Calculated properties

- perovskite CaTiO3 with 1 Na for Ca and 1 Nb for Ti in 8 formula units, one quasi-random cell, stress-free, space group P1, pseudocubic axes a ≤ b ≤ c: DFT (PBEsol) (remark: the same calculation in PBEsol on the r2SCAN+rVV10 structure missed its lab check) ion-clamped dielectric constant in the a direction 6.12, clamped-ion permittivity along the b axis 6.08, clamped-ion dielectric constant in the c direction 5.99
- perovskite CaTiO3 with 2 Na for Ca and 2 Nb for Ti in 8 formula units, one quasi-random cell, stress-free, space group P1, pseudocubic axes a ≤ b ≤ c: DFT (LDA) (remark: the same calculation in PBEsol on the r2SCAN+rVV10 structure missed its lab check) ion-clamped dielectric constant in the a direction 6.10, clamped-ion permittivity along the b axis 6.07, clamped-ion dielectric constant in the c direction 5.93
- (111)-oriented BaTiO<sub>3</sub>/CaTiO<sub>3</sub> perovskite superlattice, 3 cation planes alternating with 1, at zero stress, P1 space group, pseudo-cubic axes ordered a ≤ b ≤ c: DFT (PBEsol) (remark: the same calculation in PBEsol on the r2SCAN+rVV10 structure missed its lab check) ion-clamped dielectric constant in the a direction 6.18, clamped-ion permittivity along the b axis 6.14, clamped-ion dielectric constant in the c direction 5.49
- Ruddlesden-Popper-type Sr<sub>4</sub>Hf<sub>3</sub>O<sub>10</sub>, film orientation: (001), biaxial strain: 0%, space group: P21/c, axes: ideal Ruddlesden-Popper cell with a ≤ b: PBEsol on r2SCAN+rVV10 geometries (remark: this method missed its lab check; the Ruddlesden-Popper cell can't hold tilts that may lower it) ion-clamped dielectric constant in the a direction 4.28, clamped-ion permittivity along the b axis 4.28, clamped-ion dielectric constant in the c direction 4.26
- rutile TiO2 with 4 Mg for Ti and 8 Sb for Ti in 12 formula units, lowest arrangement found, stress-free, space group P42/mnm, the ideal rutile cell's axes a ≤ b: PBEsol on r2SCAN+rVV10 geometries (remark: this method missed its lab check) ion-clamped dielectric constant in the a direction 4.10, clamped-ion permittivity along the b axis 4.10, clamped-ion dielectric constant in the c direction 4.41
- TiO<sub>2</sub> in the rutile structure with Ti partially replaced by Sr and Ta (1 and 2, respectively, in 16 formula units), lowest in energy of the arrangements tried, relaxed to σ<sub>ij</sub> = 0, P1 space group, indexed on the ideal rutile cell with a ≤ b: PBEsol on r2SCAN+rVV10 geometries (remark: this method missed its lab check; the rutile cell can't hold a distortion that may lower it) ion-clamped dielectric constant in the a direction 6.67, clamped-ion permittivity along the b axis 6.69, clamped-ion dielectric constant in the c direction 7.70
- Ruddlesden-Popper-type Ba<sub>5</sub>Ti<sub>4</sub>O<sub>13</sub>, stress-free, space group Fmm2, the ideal Ruddlesden-Popper cell's axes a ≤ b: PBEsol on r2SCAN+rVV10 geometries (remark: this method missed its lab check) ion-clamped dielectric constant in the a direction 5.63, clamped-ion permittivity along the b axis 5.63, clamped-ion dielectric constant in the c direction 5.76
- perovskite SrHfO<sub>3</sub>:Zn,La (1 Zn_Hf + 2 La_Sr per 8 f.u.), lowest-energy configuration found, zero stress, space group P1, pseudocubic axes with a ≤ b ≤ c: DFT (LDA) (remark: the same calculation in PBEsol on the r2SCAN+rVV10 structure missed its lab check) ion-clamped dielectric constant in the a direction 4.54, clamped-ion permittivity along the b axis 4.61, clamped-ion dielectric constant in the c direction 4.59
- anatase TiO2 with 1 Gd for Ti and 1 interstitial H in 16 formula units, lowest arrangement found, stress-free, space group Pm, the ideal anatase cell's axes a ≤ b: DFT (PBEsol) (remark: the same calculation in PBEsol on the r2SCAN+rVV10 structure missed its lab check) ion-clamped dielectric constant in the a direction 6.37, clamped-ion permittivity along the b axis 6.46, clamped-ion dielectric constant in the c direction 5.94